When a 4-atom Zn cluster on Ru(0001), with a quarter layer of O in hcp hollows (2×2) is calculated with r2SCAN+rVV10 (remark: the slab's magnetism may be an artefact; this method missed its lab check; reactions weren't searched for, so a lower one may exist), the energy of a form that breaks surface bonds, relative to the lowest intact form is -0.91 eV.
When a 3-atom nickel nucleus on the clean RuO2(110) surface is calculated with DFT-PBEsol (remark: the slab's magnetism may be an artefact; the same calculation in r2SCAN+rVV10 missed its lab check; reactions weren't searched for, so a lower one may exist), the energy of a form that breaks surface bonds, relative to the lowest intact form is -0.36 eV.
We ran r2SCAN+rVV10 on a 6-atom rhenium cluster adsorbed on the α-cristobalite SiO2(101) surface bearing 2.4 trimethylsiloxy and 2.4 OH groups per nm² (remark: this method missed its lab check; reactions weren't searched for, so a lower one may exist) and found that its energy of a form that breaks surface bonds, relative to the lowest intact form is -2.66 eV.
When Co 6-atom cluster supported on TiN(111) with a complete NH layer occupying the next layer of N sites is calculated with r2SCAN+rVV10 (remark: an idealized termination; this method missed its lab check; reactions weren't searched for, so a lower one may exist), the energy of a form that breaks surface bonds, relative to the lowest intact form is -3.63 eV.
We ran r2SCAN+rVV10 on the Pt_5 cluster on a 1T-PtSe2 monolayer (remark: this method missed its lab check; reactions weren't searched for, so a lower one may exist) and found that its energy of a form that breaks surface bonds, relative to the lowest intact form is -0.20 eV.
When Mn_4 on hydroxylated monoclinic HfO2(-111), terminal OH density 2.3 nm⁻², bridging OH density 2.3 nm⁻² is calculated with r2SCAN+rVV10 (remark: this method missed its lab check; reactions weren't searched for, so a lower one may exist), the energy of a form that breaks surface bonds, relative to the lowest intact form is -1.29 eV.
We ran DFT-PBEsol on a 4-atom W cluster on θ-TaN(0001), with a full layer of NH in the places of the next N (remark: an idealized termination; the same calculation in r2SCAN+rVV10 missed its lab check; reactions weren't searched for, so a lower one may exist) and found that its energy of a form that breaks surface bonds, relative to the lowest intact form is -6.56 eV.